We ran r2SCAN+D3(BJ) on Rb<sub>2</sub>CuAuC<sub>4</sub> in P4/mmm (SL with (m, n) = (3, 3)) (remark: doubtful: it includes the strain energy of another functional's geometry) and found that its formation energy per atom is 0.2 eV/atom.
We ran SCAN+rVV10 on A15 Ta<sub>3</sub>Ge in Pm-3n (remark: doubtful: it includes the strain energy of another functional's geometry) and found that its formation energy per atom is -0.2 eV/atom.